Calculated properties

compound & case & method & remark & core-level Ga 2p binding-energy shift (relative to its element's mean in the defect-free film) [eV] \\
\hline
amorphous InGaZnO4 of low density (5.53 g/cm³) & Ga atom (neighbours O at 1.85, 1.89, 1.91 and 2.03 Å; H at 1.69 Å; nearest metal In at 2.95 Å; 1.69 Å from the defect) at an O vacancy holding one H (charge -1; as H on metal; the missing O was bonded to 3 In and 1 Ga; nearest metals Ga at 2.0 Å, In at 2.2 Å, In at 2.3 Å, In at 2.7 Å and In at 3.0 Å) & LAK ΔSCF on r2SCAN geometries & not checked against measurements; a learned potential made the glass; metals trap two of the electrons, and in HSE06 such forms are almost never as stable as charge +1; without the cell's charged background, about 0.2 eV higher per unit of positive charge & -0.28 \\
glassy Ga$_{2}$O$_{3}$ & Ga atom (with a share of the trapped electrons; neighbours O at 1.87, 1.87 and 1.97 Å; nearest metal Ga at 2.45 Å; 1.27 Å from the defect) at an O vacancy (charge 0; the missing O was bonded to 3 Ga; nearest metals Ga at 1.3 Å, Ga at 1.7 Å, Ga at 3.0 Å, Ga at 3.2 Å and Ga at 3.3 Å) & LAK ΔSCF on r2SCAN geometries & not checked against measurements; a learned potential made the glass; includes a lasting rearrangement of the glass & 0.02 \\